First-principles data

Within a mean-field microkinetic model on optB88-vdW//rev-vdW-DF2 (worse than guessing on published processes), thermal ALD of Mo on Mo(110) from MoH2(EtCp)2, then CH3CH2I, then H2 (doses: 10 Pa for 2 s then 100 Pa for 10 s then 100 Pa for 10 s, with 5 s purges) (remark: this model missed its lab check; the precursor already loosens a ligand as it lands; the model has no sink for the precursor's carbon, so any that stays limits growth; no growth of Mo, with solid C favoured; that may be false, as this functional puts deposition too far uphill) is found to have a net Mo loading per cycle at T = 300 °C of 0.00 atoms/nm² and a net Mo loading per cycle at T = 400 °C of 0.00 atoms/nm².